First-principles data

| compound | system | theory | remark | result |
|---|---|---|---|---|
| amorphous oxide of In and Ga in the atomic ratio 1:2 | O atom (bonded to 2 In and 2 Ga; 3.31 Å from the defect) at interstitial H (charge -1; as a hydroxyl; nearest metals Ga at 2.3 Å, Ga at 2.5 Å, In at 2.7 Å, Ga at 2.9 Å and In at 3.1 Å) | LAK on r2SCAN geometries | such values missed their lab check; a learned potential made the glass; metals trap two of the electrons, and in HSE06 such forms are almost never as stable as charge +1 | ¹⁷O quadrupolar coupling constant C_Q -2.92 MHz |
| amorphous InGaZnO4 (cooled at 3 K/ps) | O atom (bonded to 1 In and 2 Ga; 3.81 Å from the defect) at interstitial H (charge -1; as a hydroxyl; nearest metals Ga at 2.4 Å, In at 2.7 Å, Ga at 2.7 Å, In at 2.9 Å and Ga at 3.2 Å) | HSE06 on r2SCAN geometries | such values missed their lab check; a learned potential made the glass; it may ionize in a larger cell; metals trap two of the electrons, and in HSE06 such forms are almost never as stable as charge +1 | ¹⁷O quadrupolar coupling constant C_Q 5.65 MHz |
| amorphous In-Ga-Zn oxide (In:Ga:Zn = 3:1:2) | O atom (bonded to 1 Ga and 3 Zn; 3.49 Å from the defect) at interstitial H (charge -1; as a hydroxyl; nearest metals Zn at 2.2 Å, In at 2.5 Å, In at 2.7 Å, Ga at 3.3 Å and Ga at 3.3 Å) | HSE06 on r2SCAN geometries | such values missed their lab check; a learned potential made the glass; the structure isn't a minimum in HSE06; it may ionize in a larger cell; metals trap two of the electrons, and in HSE06 such forms are almost never as stable as charge +1; includes a lasting rearrangement of the glass | ¹⁷O quadrupolar coupling constant C_Q 3.51 MHz |
| amorphous InGaZnO_x (In/Ga/Zn molar ratio 5/1/3) | O atom (bonded to 3 In; 2.94 Å from the defect) at an O vacancy holding one H (charge +1; as H on metal; the missing O was bonded to 2 In and 2 Zn; nearest metals Zn at 1.7 Å, In at 2.5 Å, In at 2.7 Å, Zn at 2.8 Å and Ga at 3.1 Å) | LAK on r2SCAN geometries | such values missed their lab check; a learned potential made the glass; includes a lasting rearrangement of the glass | ¹⁷O quadrupolar coupling constant C_Q 3.88 MHz |
| amorphous InGaZnO_x (In/Ga/Zn molar ratio 1/4/1) | O atom (bonded to 1 In and 2 Ga at 1.85 to 2.03 Å), pristine, quenched model 1 | LAK on r2SCAN geometries | such values missed their lab check; a learned potential made the glass | ¹⁷O quadrupolar coupling constant C_Q 4.95 MHz |
| amorphous In-Ga-Zn oxide (In:Ga:Zn = 1:2:1) | O atom (bonded to 1 In, 1 Ga and 1 Zn; 3.94 Å from the defect) at interstitial H (charge -1; as a hydroxyl; nearest metals Zn at 2.3 Å, Zn at 2.4 Å, Ga at 2.5 Å, In at 2.7 Å and In at 3.0 Å) | HSE06 on r2SCAN geometries | such values missed their lab check; a learned potential made the glass; metals trap two of the electrons, and in HSE06 such forms are almost never as stable as charge +1 | ¹⁷O quadrupolar coupling constant C_Q 4.32 MHz |
| amorphous oxide of In and Zn in the atomic ratio 1:3 | O atom (bonded to 1 In and 4 Zn at 2.00 to 2.22 Å), pristine, quenched model 2 | LAK on r2SCAN geometries | such values missed their lab check; a learned potential made the glass | ¹⁷O quadrupolar coupling constant C_Q 0.70 MHz |
| amorphous oxide of In and Ga in the atomic ratio 2:1 | O atom (bonded to 1 In and 2 Ga; to 2 In and 2 Ga without the defect; 3.82 Å from the defect) at an O vacancy holding two H (charge +2; as one H on metal and a hydroxyl; the missing O was bonded to 4 In; nearest metals In at 2.1 Å, In at 2.2 Å, In at 2.3 Å, In at 2.6 Å and In at 3.6 Å) | r2SCAN meta-GGA | such values missed their lab check; a learned potential made the glass | ¹⁷O quadrupolar coupling constant C_Q 4.83 MHz; asymmetry η_Q of the quadrupole coupling tensor 0.36 |